Task: estimate the OFR2 result for NbMoIr$_2$Co$_4$ (#65).
Answer: DOS within ~0.2 eV of E$_F$ 0.662 states/eV per atom, electron spin polarization in an energy window around E$_F$ 10.02 % and highest spin moment of any atom 0.459 μB

Task: estimate the LDA result for NbMo$_2$CrN$_4$ (#156) (at the lattice parameters of HfMo$_2$CrN$_4$).
Answer: DOS within ~0.2 eV of E$_F$ 0.591 states/eV per atom

Q: What does r2SCAN give for TiRu$_2$Al$_5$ (#8)?
A: The DOS within ~0.2 eV of E$_F$ is 0.533 states/eV per atom.

Task: estimate the PBEsol result for NaUS4 (R-3m).
Answer: DOS within ~0.2 eV of E$_F$ 0.697 states/eV per atom, modulus of rigidity (Hill average) 17.73 GPa, E$_{Hill}$ 46.44 GPa, elastic stiffness constant C$_{11}$ 118.6 GPa, elastic stiffness constant C$_{12}$ 69.95 GPa and elastic stiffness constant C$_{13}$ 19.83 GPa

Q: What does MS-PBEl give for BaLaMnO4 (I4mm)?
A: The DOS within ~0.2 eV of E$_F$ is 0.138 states/eV per atom, the electron spin polarization in an energy window around E$_F$ is 100 % and the highest spin moment of any atom is 3.720 μB.

Q: What does HSE06 give for Cu$_2$Ni$_3$Sn$_2$ (#8) (under +3% shear between [100] and [010])?
A: The DOS within ~0.2 eV of E$_F$ is 0.442 states/eV per atom, the strain energy per atom is 0.815 meV/atom and the stress in shear is 0.569 GPa.

Task: estimate the r2SCAN result for W4Ru5Al (P4/mmm).
Answer: DOS within ~0.2 eV of E$_F$ 0.815 states/eV per atom

Task: estimate the rSCAN result for Au$_5$AgSb (#123) ((100)-plane biaxial strain: -4.5%).
Answer: DOS within ~0.2 eV of E$_F$ 0.344 states/eV per atom

Q: What does r2SCAN give for V$_8$Au (#139) (under uniaxial strain of -1% in the [001] direction)?
A: The DOS within ~0.2 eV of E$_F$ is 0.947 states/eV per atom, the strain energy per atom is 0.838 meV/atom and the uniaxial tensile stress (negative in compression) is -1.881 GPa.

Q: What does optB86b-vdW give for Ta$_4$Mo (#87)?
A: The DOS within ~0.2 eV of E$_F$ is 1.064 states/eV per atom.

Task: estimate the rSCAN result for VRu$_3$ (#221).
Answer: DOS within ~0.2 eV of E$_F$ 1.126 states/eV per atom and mean Fermi velocity ⟨v$_F$⟩ 4.592 10⁵ m/s

Q: What does r2SCAN give for Cd$_2$Sn$_2$ZnSe$_5$ (#160)?
A: The DOS within ~0.2 eV of E$_F$ is 0.073 states/eV per atom.

Q: What does PBEsol+SOC give for MnPd$_8$ (#139)?
A: The DOS within ~0.2 eV of E$_F$ is 1.413 states/eV per atom, the highest spin moment of any atom is 3.866 μB and the largest orbital moment magnitude on any atom is 0.015 μB.

Q: What does HSE06 give for FeAuBi$_4$ (#10) (at the lattice parameters of FeAuSb$_4$)?
A: The DOS within ~0.2 eV of E$_F$ is 0.241 states/eV per atom.

Task: estimate the LDA+SOC result for Heusler MnFe$_2$Si ((001)-plane biaxial strain: +3%).
Answer: DOS within ~0.2 eV of E$_F$ 0.834 states/eV per atom, highest spin moment of any atom 2.293 μB and largest orbital moment magnitude on any atom 0.018 μB

Task: estimate the MS1 result for Ir$_4$Hg$_3$Si (#139).
Answer: DOS within ~0.2 eV of E$_F$ 0.693 states/eV per atom

Task: estimate the HSEsol result for Pt6In (R-3).
Answer: DOS within ~0.2 eV of E$_F$ 0.582 states/eV per atom

Q: What does r2SCAN give for LaMnAl (#74)?
A: The DOS within ~0.2 eV of E$_F$ is 0.714 states/eV per atom and the highest spin moment of any atom is 3.755 μB.

Task: estimate the r2SCAN+rVV10 result for YAgO$_3$ (#167).
Answer: DOS within ~0.2 eV of E$_F$ 0.183 states/eV per atom

Task: estimate the PBEsol result for Yb$_2$AgAuIn$_4$ (#38) (+3% [010] uniaxial strain, lateral dimensions fixed) (remark: doubtful: the average over energy may be far from the value at the Fermi level itself, and can even change the other way).
Answer: DOS within ~0.2 eV of E$_F$ 2.359 states/eV per atom

Q: What does r2SCAN give for A15 Mo3Ge (Pm-3n) (at 3 GPa)?
A: The DOS within ~0.2 eV of E$_F$ is 0.492 states/eV per atom.

Task: estimate the LDA result for ScMnFe$_2$C (#123).
Answer: DOS within ~0.2 eV of E$_F$ 1.020 states/eV per atom, electron spin polarization in an energy window around E$_F$ -47.23 % and highest spin moment of any atom 1.098 μB

Task: estimate the LDA result for Cu5Pd (P4/mmm).
Answer: DOS within ~0.2 eV of E$_F$ 0.331 states/eV per atom

Q: What does HSE06 give for Hf3Ge2 (P4/mbm)?
A: The DOS within ~0.2 eV of E$_F$ is 0.483 states/eV per atom.

Q: What does PBEsol give for Ta4AlSn (I422) (on the lattice of Ta4AlGe)?
A: The DOS within ~0.2 eV of E$_F$ is 0.653 states/eV per atom.

Q: What does WC give for VRuCrPt (#47)?
A: The DOS within ~0.2 eV of E$_F$ is 0.984 states/eV per atom and the mean Fermi velocity ⟨v$_F$⟩ is 4.007 10⁵ m/s.

Task: estimate the LDA result for CrMnAl$_2$ (#123).
Answer: DOS within ~0.2 eV of E$_F$ 0.970 states/eV per atom, mean Fermi velocity ⟨v$_F$⟩ 2.715 10⁵ m/s, electron spin polarization in an energy window around E$_F$ 7.99 % and highest spin moment of any atom 2.045 μB

Task: estimate the r2SCAN result for NiAs-type IrSn (#194) ((11$\bar{2}$0) biaxial strain, ε$_∥$ = +1.5%, ε$_⊥$ = 0).
Answer: DOS within ~0.2 eV of E$_F$ 0.383 states/eV per atom, mean Fermi velocity ⟨v$_F$⟩ 7.995 10⁵ m/s, strain energy per atom 10.42 meV/atom and mean in-plane stress σ$_∥$ (positive = tensile) 5.525 GPa

Task: estimate the optPBE-vdW result for Ti4CrS4 (I4/m) (on the lattice of V4CrS4).
Answer: DOS within ~0.2 eV of E$_F$ 0.423 states/eV per atom

Task: estimate the OFR2 result for Co$_3$Al$_4$ (#139) ((001)-plane biaxial strain: +1.5%).
Answer: DOS within ~0.2 eV of E$_F$ 0.408 states/eV per atom, electron spin polarization in an energy window around E$_F$ 0.90 % and highest spin moment of any atom 1.141 μB

Task: estimate the WC result for Au$_2$In$_2$Sb (#156) (1 GPa).
Answer: DOS within ~0.2 eV of E$_F$ 0.401 states/eV per atom

Task: estimate the WC result for V$_4$PbC$_2$As (#187).
Answer: DOS within ~0.2 eV of E$_F$ 0.713 states/eV per atom